formula & system & functional & remark & result \\
\hline
low-density amorphous InGaZnO$_{4}$ (5.53 g/cm³) & In atom (neighbours O at 2.03, 2.09, 2.21 and 2.22 Å; nearest metal In at 3.04 Å; 2.26 Å from the defect) at an O vacancy (charge +1; the missing O was bonded to 4 In; nearest metals In at 2.2 Å, In at 2.3 Å, In at 2.5 Å, In at 2.5 Å and Ga at 3.5 Å) & r2SCAN & a learned potential made the glass; this form is never the stable one in HSE06 & spin-up minus spin-down s-electron count in the atomic PAW sphere 0.049 electrons; p-projected spin density integrated over the atomic PAW sphere 0.039 electrons; spin-up minus spin-down d occupation in the atom's PAW sphere 0.010 electrons \\
gaseous HfCl3(O2CH)⁻ & doublet, anion of: trichloro(formato)hafnium & ωB97X-D3(BJ) & - & ZPE 0.725 eV; lowest harmonic frequency 28 cm⁻¹; highest ν$_{harm}$ 3021 cm⁻¹ \\
interstitial chromium within the layer of free-standing single-layer 2H-WSe$_{2}$ & - & r2SCAN+rVV10 & the same atoms are lower as another defect; such values missed their lab check & E(2+/+) - E$_{VBM}$ -0.24 eV; E$_{CBM}$ - E(2+/+) 1.94 eV; (+2/+1) transition level referenced to vacuum -5.58 eV; E(+/0) - E$_{VBM}$ 0.68 eV; E$_{CBM}$ - E(+/0) 1.02 eV; (+1/0) transition level referenced to vacuum -4.66 eV \\
α-cristobalite SiO2(101) with 4.9 single silanols per nm² & etch step (*NH)(*O)2SiF + HF(g) + NH3(g) → (*NH)(*O)SiF2 + *OH + NH3(g) (HF breaking the Si-O back bond, with NH3 as the proton's relay; NH in place of one of the site's O neighbours), 1.63 nm² cell & RPBE//r2SCAN+rVV10 & not checked against measurements; a lower adsorbed state, with the proton already passed, may exist & total adsorption energy of the two co-adsorbed reactants (negative for exothermic adsorption) -0.83 eV \\